Calculated properties

Formula  Symmetry  Functional  Remark  Highest zone-center phonon frequency [cm⁻¹]
D022 TaPt<sub>3</sub>  -  PET-MAD-S 1.6 (machine-learned potential)  without LO-TO splitting  159
ordered Sr<sub>0.5</sub>Ca<sub>0.5</sub>CuGa  P-3m1  hybrid DFT (HSE06)  without LO-TO splitting  186